| Compound | Space group | System | Functional | Remark | Result |
|---|---|---|---|---|---|
| ordered HfS1.5Te0.5 | C2/m, #12 | 2D form, 1 layer | HSE06+D3 | - | cleavage energy 0.2 J/m² |
| TaPdZn2 | P4/mmm | (110) surface, 4.1 Å film | r²SCAN | doubtful: the k-mesh, or the interpolation on it, may be too coarse | electronic DOS in a window of about ±0.2 eV centered on the Fermi energy 0.662 states/eV per atom |
| TiTaNb2N4 | P4mm, #99 | (110) surface, 4.3 Å film | r²SCAN | - | E_surf 1.4 J/m² |
| Pb2HgSnSe4 | P2/m | - | r²SCAN | - | E_f -0.4 eV/atom |
| NbS2 | P-6m2, #187 | arsenic replacing sulfur (site 3 of 4), 1 in 24 | DFT-LDA | doubtful: it includes the strain energy of another functional's geometry | ΔE_sub 1.9 eV |
| BeCdZnTe3 | P3m1, #156 | (11-20) surface, 4.3 Å film | HSE | - | E_surf 0.2 J/m² |
| Ni2Sn3 | P63/mmc, #194 | - | DFT-LDA | - | electronic DOS in a window of about ±0.2 eV centered on the Fermi energy 0.350 states/eV per atom |
| Cd4HgZnSe6 | P3m1 | neutral Cd-on-Hg antisite, 48-atom cell | MN12-SX | - | calculated max. energy gap near EF 1.152 eV; calculated HOMO-LUMO energy gap ΔEHL 1.152 eV |